Calculations on the (11-20) surface of BaZrPd2Sb2 [P-3m1] (4.6 Å film) with GGA-PBEsol yield a surface energy of 1.00 J/m².

With GGA-PBEsol, we obtain for a (10-10) slab of ScPd4Ga2Al intermetallic [R-3m, No. 166] (thickness t = 3.8 Å) a surface energy of 1.53 J/m².

With optB88-vdW, we obtain for the (010) surface of Ti2N2S [Cmc21] (5.9 Å film) (remark: doubtful: it includes the strain energy of another functional's geometry) a surface energy of 1.37 J/m².

Calculations on a (11-20) slab of rubidium nickel bromide RbNiBr3 [P63/mmc, No. 194] (thickness t = 10.9 Å) with GGA-PBEsol (remark: not the ground state) yield a surface energy of 0.15 J/m².

Calculations on a (1 0 0) slab of ordered PdSe0.5S1.5 [P21, No. 4] (thickness t = 5.8 Å) with r2SCAN+rVV10 (remark: doubtful: it includes the strain energy of another functional's geometry) yield a surface energy of 0.50 J/m².

With HSEsol, we obtain for a (0 0 1) slab of Ni3Al intermetallic [Pmmn, No. 59] (thickness t = 8.6 Å) (remark: doubtful: it includes the strain energy of another functional's geometry) a surface energy of 2.23 J/m².

With GGA-PBEsol, we obtain for the (100) surface of MnFeHfSi2 [I-4m2] (7.4 Å film) a surface energy of 2.65 J/m².

Calculations on a (0 1 0) slab of Cd3Hg2STe4 [P1, No. 1] (thickness t = 4.5 Å) with r²SCAN yield a surface energy of 0.19 J/m².

With r²SCAN, we obtain for a (1 0 0) slab of Ca2Pd2Bi intermetallic [P4/mbm, No. 127] (thickness t = 3.9 Å) a surface energy of 0.86 J/m².

Calculations on a (0 0 1) slab of lanthanum copper germanide LaCuGe2 [Cmcm, No. 63] (thickness t = 8.4 Å) with PET-MAD-S 1.6 (machine-learned potential) yield a surface energy of 0.92 J/m².

With r²SCAN, we obtain for a (0 1 0) slab of Hf6C5O [C2/m, No. 12] (thickness t = 4.9 Å) a surface energy of 4.40 J/m².

Calculations on the (101) surface of ScHfAg4 [P4/mmm] (13.0 Å film) with PET-OMAD-S (machine-learned potential) yield a surface energy of 1.76 J/m².

Calculations on a (11-20) slab of GaAl3N2P2 [P3m1, No. 156] (thickness t = 5.2 Å) with GGA-PBEsol yield a surface energy of 0.83 J/m².

Calculations on a (0 1 0) slab of ScPtGaAl intermetallic [Cmc21, No. 36] (thickness t = 9.7 Å) with optB88-vdW (remark: doubtful: it includes the strain energy of another functional's geometry) yield a surface energy of 1.55 J/m².

With MACE-MPA-0 (machine-learned potential), we obtain for a (1 0 0) slab of Sc4SiTe3 [I4/mmm, No. 139] (thickness t = 11.4 Å) a surface energy of 0.38 J/m².

Calculations on the (001) surface of Ni5Cu4 [I4/mmm] (3.5 Å film) with MACE-MPA-0 (machine-learned potential) yield a surface energy of 1.84 J/m².

With GGA-PBEsol, we obtain for the (101) surface of Pd4Ni [I4/mmm] (8.1 Å film) a surface energy of 2.09 J/m².

Calculations on a (1 0 0) slab of rubidium lithium fluoride RbLi2F3 [I4/mmm, No. 139] (thickness t = 5.8 Å) with MS-B86bl (remark: doubtful: it includes the strain energy of another functional's geometry) yield a surface energy of 0.27 J/m².

Calculations on a (11-20) slab of barium strontium copper silicide BaSrCu2Si2 [P-3m1, No. 164] (thickness t = 4.1 Å) with GGA-PBEsol yield a surface energy of 0.95 J/m².

Calculations on the (010) surface of RuPSe [P21/c] (5.9 Å film) with GGA-PBEsol yield a surface energy of 1.38 J/m².

With PET-OMat-S (machine-learned potential), we obtain for a (1 1 0) slab of Hf4ZrRh intermetallic [P4/mmm, No. 123] (thickness t = 4.5 Å) a surface energy of 1.35 J/m².

With HSE06, we obtain for a (11-20) slab of vanadium molybdenum nitride VMoN2 [P-6m2, No. 187] (thickness t = 4.2 Å) (remark: doubtful: it includes the strain energy of another functional's geometry) a surface energy of 2.97 J/m².

Calculations on the (110) surface of CoAsO4 [Imma] (6.0 Å film) with PET-OMat-S (machine-learned potential) yield a surface energy of 0.75 J/m².

With r2SCAN+rVV10, we obtain for a (0 0 1) slab of gold tin antimonide AuSn3Sb [P21/c, No. 14] (thickness t = 11.9 Å) (remark: doubtful: it includes the strain energy of another functional's geometry) a surface energy of 0.55 J/m².

With r²SCAN, we obtain for a (1 0 0) slab of Hf5In2 intermetallic [C2/m, No. 12] (thickness t = 12.6 Å) a surface energy of 1.94 J/m².

Calculations on a (1 0 0) slab of MnAl intermetallic [Pmma, No. 51] (thickness t = 14.9 Å) with HSE06 (remark: doubtful: it includes the strain energy of another functional's geometry) yield a surface energy of 1.24 J/m².

Calculations on a (1 1 0) slab of MoAl intermetallic [Fd-3m, No. 227] (thickness t = 4.4 Å) with LDA (remark: doubtful: it includes the strain energy of another functional's geometry) yield a surface energy of 2.47 J/m².

With PET-MAD-S 1.6 (machine-learned potential), we obtain for a (10-10) slab of strontium gold silicide SrAu6Si [R-3m, No. 166] (thickness t = 9.7 Å) (remark: doubtful: the cell, or its vacuum, may be too small for this result) a surface energy of 0.60 J/m².

With r²SCAN, we obtain for the (101) surface of Mg2Pd [I4/mcm] (6.3 Å film) a surface energy of 1.09 J/m².

Calculations on a (10-10) slab of CoAg2Cu3 intermetallic [P-3m1, No. 164] (thickness t = 9.2 Å) with PBEsol+SOC (remark: doubtful: it includes the strain energy of another functional's geometry) yield a surface energy of 1.28 J/m².

Calculations on a (11-20) slab of barium tin nitride Ba3SnN [P63/mmc, No. 194] (thickness t = 11.3 Å) with GGA-PBEsol yield a surface energy of 0.50 J/m².

Calculations on a (0 1 0) slab of Zr2ZnAl intermetallic [Amm2, No. 38] (thickness t = 5.0 Å) with LDA (remark: doubtful: it includes the strain energy of another functional's geometry) yield a surface energy of 1.84 J/m².